First-principles data

[HSE] In2Ge5 (#166) (remark: doubtful): density of states within about 0.2 eV of the Fermi energy = 0.433 states/eV per atom
[r²SCAN] ZnCo2Sc3 (#123), in the ferromagnetic phase: atomic volume = 16.6 A^3/atom
[HSE] AlSc3 (#123), same cell size and shape as Pu3Al: theoretical E_gap = 0.00 eV
[optPBE-vdW] In2Ga2AsSb3 (R-3m), on the lattice of In2Ga2PSb3 (remark: doubtful): density of states within about 0.2 eV of the Fermi energy = 0.579 states/eV per atom
[HSE] SnFe3 (#194), biaxially strained by +1% in the (10-10) plane, cell otherwise fixed (remark: doubtful): strain-induced change in total energy = 2.454 meV atom⁻¹, average in-plane stress (tensile positive) = 2.621 GPa
[LDA] AlB2N3 (#12): theoretical E_gap = 2.87 eV
[GGA-PBEsol] AlIr2Sc2 (#71): elastic Debye temperature θ_D = 292.7 K
[LDA] BiIn5Au6 (#155), +1.5% [1-100] uniaxial strain: density of states within about 0.4 eV of the Fermi energy = 0.370 states/eV per atom
[HSE] Ga4Mn2Sc (#139) (remark: doubtful): formation energy per atom = -0.30 eV atom⁻¹
[TASK] ordered Ba2AuAs0.5P0.5 (#10) (remark: doubtful): reciprocal of the direction-averaged inverse hole effective mass = 1.094 m0
[rMS-RPBEl] FeCo7 (Fmmm): magnetic moment = 1.87 μ_B/atom
[rVV10] CS2 (#136), under 0.5 GPa: atomic volume = 24.4 A^3/atom